{"formula": "β-Si3N4", "case": "nearest-neighbor C_N–O_i pair, charge 0, spin 1/2, on the N site with 3 Si at a mean 1.74 Å, about Cs symmetry, nucleus: N with 3 Si at 1.73 to 1.75 Å, 3.38 Å from the atom with the most spin, mean of 2 alike", "xc": "r2SCAN on HSE06 geometries", "quadrupolar coupling constant C_Q for nitrogen-14 [MHz]": -2.32, "atomic spin population (Voronoi partitioning) [electrons]": 0.019}
{"formula": "ZnO", "case": "nearest-neighbor F_O–N_O pair, charge +1, spin 1/2, about Cs symmetry, nucleus: N with 4 Zn at 1.91 to 2.04 Å, part of the defect and with the most spin", "xc": "r2SCAN on HSE06 geometries", "quadrupolar coupling constant C_Q for nitrogen-14 [MHz]": 4.56, "atomic spin population (Voronoi partitioning) [electrons]": 0.583}
{"formula": "GaN", "case": "nearest-neighbor Al_Ga–V_Ga pair, charge 0, spin 3/2, about Cs symmetry, nucleus: N with 1 Al at 1.87 Å and 2 Ga at 1.92 Å, 3.51 Å from the atom with the most spin", "xc": "r2SCAN on HSE06 geometries", "quadrupolar coupling constant C_Q for nitrogen-14 [MHz]": 2.69, "atomic spin population (Voronoi partitioning) [electrons]": 0.591}
{"formula": "sinoite (Si2N2O)", "case": "nearest-neighbor V_O–V_O pair, charge +1, spin 1/2, about Cs symmetry, nucleus: N with 3 Si at 1.70 to 1.75 Å, 1.7 Å from the atom with the most spin, mean of 2 alike", "xc": "r2SCAN on HSE06 geometries", "remark": "this charge is never the stable one", "quadrupolar coupling constant C_Q for nitrogen-14 [MHz]": -2.11, "atomic spin population (Voronoi partitioning) [electrons]": 0.056}
{"formula": "wurtzite AlN", "sg": "P63mc", "case": "N on Al's site, charge -3, spin 1/2, about C1 symmetry, nucleus: N with 1 N at 1.34 Å and 2 Al at 1.81 Å, 1.34 Å from the atom with the most spin", "xc": "r2SCAN on HSE06 geometries", "quadrupolar coupling constant C_Q for nitrogen-14 [MHz]": -3.83, "atomic spin population (Voronoi partitioning) [electrons]": 0.400}
{"formula": "BN", "sg": "F-43m", "case": "vacancy of B next to a vacancy of N, charge -1, spin 1/2, about Cs symmetry, nucleus: N with 3 B at 1.47 to 1.49 Å, 2.74 Å from the atom with the most spin, mean of 2 alike", "xc": "r2SCAN on HSE06 geometries", "quadrupolar coupling constant C_Q for nitrogen-14 [MHz]": -2.20, "atomic spin population (Voronoi partitioning) [electrons]": 0.113}